Calculated properties

Crystal & System & Functional & Remark & Result \\
\hline
a-In-Ga-O (cation ratio In:Ga = 1:1) & O atom (bonded to 1 In and 2 Ga; 2.95 Å from the defect) at an O vacancy holding two H (charge +2; as one H on metal and a hydroxyl; the missing O was bonded to 3 Ga; nearest metals Ga at 1.9 Å, Ga at 2.0 Å, Ga at 2.4 Å, In at 3.3 Å and Ga at 3.3 Å) & r2SCAN & such values missed their lab check; a learned potential made the glass & quadrupole coupling C_Q of ¹⁷O 5.66 MHz; field-gradient asymmetry η 0.30 \\
a-In-Zn-O (cation ratio In:Zn = 2:1) & O atom (bonded to 3 In and 1 Zn; 3.63 Å from the defect) at an O vacancy (charge +2; the missing O was bonded to 4 In; nearest metals In at 2.4 Å, In at 2.4 Å, In at 2.7 Å, In at 2.9 Å and Zn at 3.6 Å) & LAK on r²SCAN geometries & such values missed their lab check; a learned potential made the glass & quadrupole coupling C_Q of ¹⁷O -1.76 MHz \\
amorphous Ga-Zn oxide (Ga:Zn = 5:1) & O atom (bonded to 3 Ga at 1.82 to 2.12 Å), defect-free, quenched sample 5 & r2SCAN & such values missed their lab check; a learned potential made the glass & quadrupole coupling C_Q of ¹⁷O 5.29 MHz; field-gradient asymmetry η 0.26 \\
amorphous 1:2:1 indium-gallium-zinc oxide & O atom (bonded to 2 Ga and 1 Zn at 1.83 to 2.01 Å), defect-free, quenched sample 8 & HSE06 on r²SCAN geometries & such values missed their lab check; a learned potential made the glass & quadrupole coupling C_Q of ¹⁷O 5.71 MHz \\
amorphous In-Ga-Zn oxide (In:Ga:Zn = 2:1:3) & O atom (bonded to 1 In and 2 Ga; 3.90 Å from the defect) at an O vacancy (charge +2; the missing O was bonded to 1 In, 1 Ga and 2 Zn; nearest metals Zn at 2.2 Å, Ga at 2.3 Å, Zn at 2.4 Å, In at 2.6 Å and Zn at 3.4 Å) & LAK on r²SCAN geometries & such values missed their lab check; a learned potential made the glass & quadrupole coupling C_Q of ¹⁷O 3.80 MHz \\
a-In-Zn-O (cation ratio In:Zn = 1:3) & O atom (bonded to 5 Zn; to 4 Zn without the defect; 2.65 Å from the defect) at interstitial H (charge -1; as H on metal; nearest metals Zn at 1.7 Å, Zn at 1.8 Å, Zn at 2.4 Å, Zn at 3.0 Å and Zn at 3.3 Å) & r2SCAN & such values missed their lab check; a learned potential made the glass; it may ionize in a larger cell; usually not the lowest form at this charge & quadrupole coupling C_Q of ¹⁷O -2.78 MHz; field-gradient asymmetry η 0.58 \\
amorphous In-Ga oxide (In:Ga = 1:5) & O atom (bonded to 3 Ga; 3.85 Å from the defect) at interstitial H (charge -1; as a hydroxyl; nearest metals Ga at 2.4 Å, Ga at 2.5 Å, Ga at 2.5 Å, Ga at 2.7 Å and Ga at 2.8 Å) & HSE06 on r²SCAN geometries & such values missed their lab check; a learned potential made the glass; metals trap two of the electrons, and in HSE06 such forms are almost never as stable as charge +1 & quadrupole coupling C_Q of ¹⁷O 5.37 MHz \\
amorphous 2:3:1 indium-gallium-zinc oxide & O atom (bonded to 1 In and 2 Ga; 3.98 Å from the defect) at an O vacancy (charge 0; the missing O was bonded to 2 In and 2 Ga; nearest metals Ga at 1.6 Å, In at 2.0 Å, In at 2.2 Å, Ga at 2.2 Å and Zn at 3.5 Å) & r2SCAN & such values missed their lab check; a learned potential made the glass & quadrupole coupling C_Q of ¹⁷O 4.70 MHz; field-gradient asymmetry η 0.41 \\
amorphous InGaZnO₄ with a low mass density of 5.53 g cm⁻³ & O atom (bonded to 1 In, 1 Ga and 1 Zn; 3.70 Å from the defect) at an O vacancy holding one H (charge -1; as H on metal; the missing O was bonded to 3 In and 1 Zn; nearest metals Zn at 2.1 Å, In at 2.3 Å, In at 2.5 Å, In at 2.5 Å and In at 2.8 Å) & r2SCAN & such values missed their lab check; a learned potential made the glass; it may ionize in a larger cell; metals trap two of the electrons, and in HSE06 such forms are almost never as stable as charge +1 & quadrupole coupling C_Q of ¹⁷O 5.43 MHz; field-gradient asymmetry η 0.48 \\
amorphous In-Ga oxide (In:Ga = 2:1) & O atom (bonded to 3 In at 2.08 to 2.10 Å), defect-free, quenched sample 5 & r2SCAN & such values missed their lab check; a learned potential made the glass & quadrupole coupling C_Q of ¹⁷O 4.45 MHz; field-gradient asymmetry η 0.32 \\
amorphous 1:4:1 indium-gallium-zinc oxide & O atom (bonded to 1 In, 1 Ga and 1 Zn; 2.44 Å from the defect) at interstitial H (charge -1; as H on metal; nearest metals Zn at 1.7 Å, In at 1.8 Å, Ga at 2.8 Å, Ga at 2.9 Å and Ga at 3.4 Å) & HSE06 on r²SCAN geometries & such values missed their lab check; a learned potential made the glass; usually not the lowest form at this charge; the sign means little, as η is near 1 & quadrupole coupling C_Q of ¹⁷O -3.93 MHz \\
a-In-Zn-O (cation ratio In:Zn = 1:2) & O atom (bonded to 1 In and 3 Zn at 1.92 to 2.10 Å), defect-free, quenched sample 5 & HSE06 on r²SCAN geometries & such values missed their lab check; a learned potential made the glass & quadrupole coupling C_Q of ¹⁷O -2.83 MHz \\